1. intermetallic NbRuPtCu (P4mm, no. 99): DFT (PBEsol) heat of formation -0.3 eV/atom